With DFT (PBEsol), we obtain for an adsorbed zinc cluster of 4 atoms on single-layer WSe2 (unreacted with the surface) (remark: the same calculation in r2SCAN+rVV10 missed its lab check) an energy of the heaped or upright form less the flat-lying form of -0.22 eV.
Calculations on supported W_4 cluster on bare β-phase Si3N4(0001) (unreacted with the surface) with rev-vdW-DF2 (remark: the same calculation in r2SCAN+rVV10 missed its lab check; the surface is metastable, as it has a lower form; the flat form isn't level) yield an energy of the heaped or upright form less the flat-lying form of -0.70 eV.
Calculations on a 5-atom Mn cluster on Ru(0001) (unreacted with the surface) with RPBE (remark: the same calculation in r2SCAN+rVV10 missed its lab check) yield an energy of the heaped or upright form less the flat-lying form of 1.27 eV.
Calculations on Ru ad-cluster of 5 atoms on Ir(111) (unreacted with the surface) with RPBE (remark: the same calculation in r2SCAN+rVV10 missed its lab check) yield an energy of the heaped or upright form less the flat-lying form of 0.28 eV.
With r2SCAN+rVV10, we obtain for 5-atom titanium cluster on an unsupported MoS2 monolayer with one out of 16 upper-layer S atoms missing (unreacted with the surface) (remark: this method missed its lab check; rests on an intact structure that is metastable against reacting with the surface; the flat form isn't level) an energy of the heaped or upright form less the flat-lying form of 0.58 eV.
With r2SCAN+rVV10, we obtain for a 6-atom Cu cluster on Si(100)-(2×1):H with one H on each dimer atom (unreacted with the surface) (remark: this method missed its lab check; rests on an intact structure that is metastable against reacting with the surface; the flat form isn't level) an energy of the heaped or upright form less the flat-lying form of 0.08 eV.
Calculations on an adsorbed tantalum cluster of 4 atoms on single-layer WS2 (unreacted with the surface) with r2SCAN+rVV10 (remark: this method missed its lab check; rests on an intact structure that is metastable against reacting with the surface; the program warned about an electronic state) yield an energy of the heaped or upright form less the flat-lying form of -1.61 eV.
With DFT (PBEsol), we obtain for a 5-atom copper cluster supported on fluorinated α-Al2O3(0001) at a bridging fluorine coverage of 15.3 nm⁻² (unreacted with the surface) (remark: the same calculation in r2SCAN+rVV10 missed its lab check; the program warned about an electronic state) an energy of the heaped or upright form less the flat-lying form of -0.07 eV.
Calculations on Ru_5 on TiN(111):NH, with NH in all sites of the next N layer (unreacted with the surface) with RPBE (remark: the same calculation in r2SCAN+rVV10 missed its lab check; a much lower form may have been missed; rests on an intact structure that is metastable against reacting with the surface; an idealized termination) yield an energy of the heaped or upright form less the flat-lying form of -4.30 eV.
Calculations on an adsorbed gold cluster of 2 atoms on clean AlN(10-10) (unreacted with the surface) with r2SCAN+rVV10 (remark: this method missed its lab check) yield an energy of the heaped or upright form less the flat-lying form of 0.93 eV.
With RPBE, we obtain for Bi ad-cluster of 6 atoms on Ti(0001) (unreacted with the surface) (remark: the same calculation in r2SCAN+rVV10 missed its lab check; a larger cell may hold a lower, longer shape; the slab's magnetism may be an artefact) an energy of the heaped or upright form less the flat-lying form of 5.31 eV.
Calculations on a 5-atom Co cluster on Pt(111) (unreacted with the surface) with r2SCAN+rVV10 (remark: this method missed its lab check) yield an energy of the heaped or upright form less the flat-lying form of 0.89 eV.
With rev-vdW-DF2, we obtain for Rh4 cluster adsorbed on graphene (unreacted with the surface) (remark: the same calculation in r2SCAN+rVV10 missed its lab check) an energy of the heaped or upright form less the flat-lying form of -0.75 eV.
With rev-vdW-DF2, we obtain for a 3-atom Mo cluster on bare Si0.5Ge0.5(100), with buckled dimers (p(2×2)) (unreacted with the surface) (remark: the same calculation in r2SCAN+rVV10 missed its lab check; an atom lies within the surface; may include a change of the surface itself; rests on an intact structure that is metastable against reacting with the surface; the flat form isn't level) an energy of the heaped or upright form less the flat-lying form of -0.45 eV.
Calculations on Rh ad-cluster of 6 atoms on W(110) (unreacted with the surface) with DFT (PBEsol) (remark: the same calculation in r2SCAN+rVV10 missed its lab check) yield an energy of the heaped or upright form less the flat-lying form of 3.15 eV.
With rev-vdW-DF2, we obtain for a 4-atom Zn cluster on bare monoclinic HfO2(-111) (unreacted with the surface) (remark: the same calculation in r2SCAN+rVV10 missed its lab check) an energy of the heaped or upright form less the flat-lying form of 0.00 eV.
Calculations on supported Pt_3 cluster on bare β-phase Mo2N(001) (unreacted with the surface) with r2SCAN+rVV10 (remark: this method missed its lab check; rests on an intact structure that is metastable against reacting with the surface; the slab's magnetism may be an artefact; the flat form isn't level) yield an energy of the heaped or upright form less the flat-lying form of 1.92 eV.
With r2SCAN+rVV10, we obtain for a 6-atom Mo cluster on bare θ-TaN(0001), ending in Ta (unreacted with the surface) (remark: this method missed its lab check; a larger cell may hold a lower, longer shape; the slab's magnetism may be an artefact) an energy of the heaped or upright form less the flat-lying form of 0.97 eV.
With RPBE, we obtain for Au ad-cluster of 2 atoms on Cu(111) (unreacted with the surface) (remark: the same calculation in r2SCAN+rVV10 missed its lab check) an energy of the heaped or upright form less the flat-lying form of 0.99 eV.
With rev-vdW-DF2, we obtain for a 4-atom W cluster on α-cristobalite SiO2(101) with 4.9 Cl per nm² (unreacted with the surface) (remark: the same calculation in r2SCAN+rVV10 missed its lab check; may include a change of the surface itself; rests on an intact structure that is metastable against reacting with the surface) an energy of the heaped or upright form less the flat-lying form of -1.38 eV.
Calculations on a 5-atom Ru cluster on bare MgO(100) (unreacted with the surface) with DFT (PBEsol) (remark: the same calculation in r2SCAN+rVV10 missed its lab check; the flat form isn't level) yield an energy of the heaped or upright form less the flat-lying form of -1.75 eV.
Calculations on Ru ad-cluster of 4 atoms on Mo(110) (unreacted with the surface) with r2SCAN+rVV10 (remark: this method missed its lab check) yield an energy of the heaped or upright form less the flat-lying form of 2.68 eV.
With DFT (PBEsol), we obtain for a 4-atom Ru cluster on monolayer 1T-PtSe2 (unreacted with the surface) (remark: the same calculation in r2SCAN+rVV10 missed its lab check; rests on an intact structure that is metastable against reacting with the surface) an energy of the heaped or upright form less the flat-lying form of -0.86 eV.
Calculations on an adsorbed ruthenium cluster of 3 atoms on clean ZrN(100) (unreacted with the surface) with r2SCAN+rVV10 (remark: this method missed its lab check; the program warned about an electronic state) yield an energy of the heaped or upright form less the flat-lying form of 0.90 eV.
With RPBE, we obtain for an adsorbed copper cluster of 6 atoms on clean RuO2(110) (unreacted with the surface) (remark: the same calculation in r2SCAN+rVV10 missed its lab check; the slab's magnetism may be an artefact) an energy of the heaped or upright form less the flat-lying form of -0.42 eV.
With r2SCAN+rVV10, we obtain for an adsorbed molybdenum cluster of 4 atoms on single-layer MoTe2 (unreacted with the surface) (remark: this method missed its lab check; the program warned about an electronic state) an energy of the heaped or upright form less the flat-lying form of -0.39 eV.
Calculations on Ir_5 on a bare (110)-oriented rutile TiO2 substrate (unreacted with the surface) with DFT (PBEsol) (remark: the same calculation in r2SCAN+rVV10 missed its lab check; depends on the slab's thickness) yield an energy of the heaped or upright form less the flat-lying form of -1.38 eV.
Calculations on a 4-atom Co cluster on Al(111) (unreacted with the surface) with RPBE (remark: the same calculation in r2SCAN+rVV10 missed its lab check; a larger cell may hold a lower, longer shape; rests on an intact structure that is metastable against reacting with the surface) yield an energy of the heaped or upright form less the flat-lying form of 0.47 eV.
Calculations on an adsorbed tungsten cluster of 4 atoms on clean GaN(10-10) (unreacted with the surface) with r2SCAN+rVV10 (remark: this method missed its lab check; rests on an intact structure that is metastable against reacting with the surface; the flat form isn't level) yield an energy of the heaped or upright form less the flat-lying form of 0.95 eV.
With HSE06+D3(BJ)//r2SCAN+rVV10, we obtain for a 4-atom Pd cluster on single-layer hexagonal BN (unreacted with the surface) (remark: the same calculation in r2SCAN+rVV10 missed its lab check; the program warned about an electronic state) an energy of the heaped or upright form less the flat-lying form of -1.36 eV.
With rev-vdW-DF2, we obtain for the Rh_5 cluster on the clean wurtzite ZnO(10-10) surface (unreacted with the surface) (remark: the same calculation in r2SCAN+rVV10 missed its lab check; the flat form isn't level) an energy of the heaped or upright form less the flat-lying form of 0.08 eV.
With RPBE, we obtain for Ni ad-cluster of 4 atoms on Rh(111) (unreacted with the surface) (remark: the same calculation in r2SCAN+rVV10 missed its lab check) an energy of the heaped or upright form less the flat-lying form of 0.65 eV.